PBE predicts that Hg2S3SeZn2 (space group Pmm2, orthorhombic) ([100] axis strained uniaxially by -1.6%) has an energy relative to the unstrained structure of 1.302 meV per atom and a uniaxial stress (tension positive) of -0.987 GPa.
PBEsol predicts that LaO8Ta2Y (space group P2, monoclinic) ([001] axis strained uniaxially by -0.8%) has an energy relative to the unstrained structure of 0.566 meV per atom and a uniaxial stress (tension positive) of -1.644 GPa.
PBEsol predicts that Sn2GeSi5 (space group Cm) (-1% uniaxial strain along [100]) has an energy relative to the unstrained structure of 0.779 meV per atom and a uniaxial stress (tension positive) of -1.026 GPa.
GFN1-xTB (tight binding) gives AlGaIn5N7 (space group R3m, rhombohedral) (biaxially strained by +2.4% in the (0001) plane) an energy relative to the unstrained structure of 7.894 meV per atom and a mean in-plane stress (negative in compression) of 3.225 GPa.
PET-OMat-S (machine-learned potential) gives SSeZn2 (space group P3m1, trigonal) (biaxially strained by -1.5% in the (0001) plane) an energy relative to the unstrained structure of 4.012 meV per atom and a mean in-plane stress (negative in compression) of -2.006 GPa.
MACE-MPA-0 (machine-learned potential) gives InGa2Al3N6 (space group Cm) (+3% uniaxial strain along [100], other dimensions held) an energy relative to the unstrained structure of 10.49 meV per atom and a uniaxial stress (tension positive) of 9.318 GPa.
PBEsol gives O6PbSrZr2 (space group Pmm2, orthorhombic) ([010] axis strained uniaxially by +1.5%) an energy relative to the unstrained structure of 1.905 meV per atom and a uniaxial stress (tension positive) of 3.015 GPa.
PET-MAD-S 1.6 (machine-learned potential) predicts that α-LiAlO2 (space group R-3m) (+2.4% biaxial strain in the (0001) plane) has an energy relative to the unstrained structure of 13.70 meV per atom and a mean in-plane stress (negative in compression) of 10.97 GPa.